First-principles data

Cu2MoBr6, point defect Cl_Br in a sheet, 1 in every 24 substituted | MACE-MPA-0 (machine-learned potential) | substitution energy E_sub -0.34 eV
tausonite (SrTiO3), point defect Rh_Sr, 1 in every 8 substituted | MACE-MPA-0 (machine-learned potential) (remark: doubtful: the cell's symmetry or starting geometry may have kept it from a lower structure) | substitution energy E_sub 8.53 eV
ScZr5N6 [C2/m, No. 12], point defect Hf_Zr (site 3 of 3), 1 in every 15 substituted | TM (remark: doubtful: it includes the strain energy of another functional's geometry) | substitution energy E_sub -0.06 eV
Cu3N [Pm-3m, No. 221], point defect Ti_Cu, 1 in every 24 substituted | SOGGA (remark: doubtful) | substitution energy E_sub -0.35 eV